Simulation summary

According to DFT (r2SCAN), CsRhF₇ [#146] has a maximum local magnetic moment of 1.15 μB, a net magnetization of 0.21 T and an energy gain of the FM state over the most stable alternative spin configuration of 2 meV per magnetic atom.